r²SCAN with HSE06's shift gives amorphous C80B10N10 at 3.281 g/cm³ (remark: a learned potential made the glass; this method failed a lab check: refractive index) a refractive index at 633 nm of 2.626.
r²SCAN with HSE06's shift gives amorphous Si₁₈.₈La₁₁.₃B₇.₅O₅₅.₅N₆.₉ (remark: a learned potential made the glass) a refractive index at 633 nm of 1.751.
r²SCAN with HSE06's shift gives amorphous Bi-Pb-Zr-Te-O (cation ratio Bi:Pb:Zr:Te = 70:15:6:9) (remark: a learned potential made the glass) a refractive index at 633 nm of 2.320.
r²SCAN with HSE06's shift gives amorphous Si₀.₄₄₄N₀.₅₅₆:H (10 at.% H, mass density 2.869 g cm⁻³) (remark: a learned potential made the glass; this method failed a lab check: refractive index) a refractive index at 633 nm of 2.104.
r²SCAN with HSE06's shift gives amorphous SiN₀.₄₂₉ (mass density 2.320 g cm⁻³) (remark: a learned potential made the glass; this method failed a lab check: refractive index) a refractive index at 633 nm of 3.428.
r²SCAN with HSE06's shift gives amorphous SiC (mass density 2.539 g cm⁻³) (remark: a learned potential made the glass; this method failed a lab check: refractive index) a refractive index at 633 nm of 2.868.
r²SCAN with HSE06's shift predicts that amorphous Si₂₁.₇B₁₆.₄O₄₉.₅N₁₂.₄ (remark: a learned potential made the glass) has a refractive index at 633 nm of 1.571.
r²SCAN with HSE06's shift gives amorphous Si₀.₀₉₃B₀.₆₄₈C₀.₂₅₉:H (46 at.% H, mass density 1.789 g cm⁻³) (remark: a learned potential made the glass; this method failed a lab check: refractive index) a refractive index at 633 nm of 2.509.